## reaction Al(EtCp)Cl* → AlCl* + (EtCp)* on Al-terminated NiAl(100)
harmonic transition-state theory on RPBE//rev-vdW-DF2 results
remark: the barrier may be far too high, as the path may not begin at the reactant's lowest pose; no saddle, as the path falls straight to the products
common logarithm of the rate constant of the back reaction in s⁻¹ per site, at 300 °C and unit coverages: -0.2

## sphalerite ZnTe, antimony-for-tellurium substitution, charge -1, no free-carrier scattering, 1e20 defects/cm³
HSE06 (partly with r2SCAN force constants) + T-matrix and Boltzmann transport results
remark: the same calculation in r2SCAN missed its lab check on dopants that give free carriers; the change in the bonds probably reaches beyond the atoms calculated
LTC at 300 K with the defect modelled solely by its mass difference ΔM: 17.9 W/m·K